Simulation summary

Q: What does r²SCAN give for La$_{2}$PtSn$_{3}$ in No. 8?
A: The elastic constant (C46) is -15.0 GPa.

Q: What does r2SCAN shifted to the HSE06 gap give for Zn3(AsO4)2 in P21/c?
A: The refractive index at long wavelengths is 1.79, the electronic permittivity is 3.20, the refractive index at 589 nm is 1.81, the birefringence at long wavelengths is 0.022, the birefringence at 589 nm is 0.022 and the Abbe number is 43.

Q: What does r²SCAN give for La$_{6}$Zn$_{23}$Ge in No. 225?
A: The states at the Fermi level is 0.37 per eV per atom.

Q: What does r²SCAN give for NaTbSi$_{2}$O$_{6}$ in No. 14?
A: The distance to the next valence band is 0.00 eV.

Task: estimate the HSE result for Sr$_{2}$MgNpO$_{6}$ in No. 14.
Answer: computed least direct gap 4.27 eV

Task: estimate the r2SCAN+U result for BiCu$_{2}$F$_{6}$ in No. 2.
Answer: volume 13.4 Å³/atom

Q: What does r²SCAN give for In$_{2}$Sn in No. 166?
A: The formation energy is 0.03 eV/atom.

Q: What does r2SCAN+rVV10 give for ScAgBi2 in P4/nmm?
A: The states at the Fermi level is 0.30 per eV per atom.

Task: estimate the r²SCAN result for Sc3Ni2Ga3 in P-62m.
Answer: electrons per atom (filled shells, Ga 4p) 2.4 and band centre from the Fermi level (filled shells, Ga 4p) -2.68 eV

Task: estimate the r2SCAN+U+rVV10 result for Fe$_{2}$SnBr$_{6}$Cl$_{2}$ in No. 147.
Answer: hole mass (in the ab plane) 4.8 m_e and hole mass (along c) 3.5 m_e

Q: What does r2SCAN+rVV10 give for Cr$_{2}$Se$_{2}$IBr in No. 25?
A: The quadrupole coupling size (Br) is 156 MHz and the highest NQR line (Br) is 79.0 MHz.

Task: estimate the r²SCAN result for GdCr$_{4}$Al$_{8}$ in No. 139.
Answer: electrons per atom (filled shells, Al 3p) 2.2 and band centre from the Fermi level (filled shells, Al 3p) -3.63 eV

Task: estimate the HSE result for W$_{2}$MoTe$_{2}$Se$_{4}$ in No. 156.
Answer: computed band gap 1.15 eV

Q: What does r²SCAN give for HoBe$_{3}$As$_{3}$ in No. 148?
A: The hole mass (in the ab plane) is 0.24 m_e and the hole mass (along c) is 0.43 m_e.

Task: estimate the r2SCAN+rVV10 result for Na2Mg3SnAs4 in Cm.
Answer: mean Bader basin volume (Na) 10.0 Å³, mean Bader basin volume (Mg) 6.9 Å³, mean Bader basin volume (Sn) 24.8 Å³ and mean Bader basin volume (As) 43.5 Å³

Task: estimate the r²SCAN result for CaNiRuAs$_{2}$ in No. 119.
Answer: electrons per atom (filled shells, Ni 3d) 8.9, band centre from the Fermi level (filled shells, Ni 3d) -2.43 eV, electrons per atom (filled shells, Ru 4d) 7.4, band centre from the Fermi level (filled shells, Ru 4d) -3.03 eV, electrons per atom (filled shells, As 4s) 1.7 and band centre from the Fermi level (filled shells, As 4s) -12.12 eV

Task: estimate the r2SCAN+rVV10 result for C$_{5}$H$_{11}$O$_{6}$P in No. 2.
Answer: electrons per atom (filled shells, O 2p) 4.7 and band centre from the valence band top (filled shells, O 2p) -3.77 eV

Task: estimate the r²SCAN result for La$_{4}$Ni$_{2}$Ag in No. 63.
Answer: plasma frequency 2.41 eV, rms Fermi velocity 2.86 ×10⁵ m/s, resistivity times mean free path 26.2 ×10⁻¹⁶ Ω m², lowest plasma frequency 1.96 eV, highest plasma frequency 2.81 eV and resistivity times mean free path along best axis 19.7 ×10⁻¹⁶ Ω m²

Task: estimate the r²SCAN result for Sr3Pt4In4 in Immm.
Answer: bulk modulus 79 GPa

Q: What does r²SCAN give for La$_{5}$Mg$_{2}$In in No. 139?
A: The states at the Fermi level is 1.20 per eV per atom.

Q: What does r2SCAN+U give for Mn2Fe3Cr(PO4)6 in P1?
A: The net magnetic moment is 0.44 μB/atom.

Task: estimate the r²SCAN result for Ta$_{4}$Nb$_{5}$Rh in No. 123.
Answer: interband ε2 (3 eV) 17 and interband ε2 (5 eV) 17

Task: estimate the r2SCAN+rVV10 result for C20H16Cu2N4O21V8 in P-1.
Answer: formation energy -1.02 eV/atom

Q: What does r²SCAN give for Ga$_{2}$SiO$_{4}$F$_{2}$ in No. 62?
A: The electron mass (along b) is 0.40 m_e, the electron mass (along a) is 0.41 m_e and the electron mass (along c) is 0.42 m_e.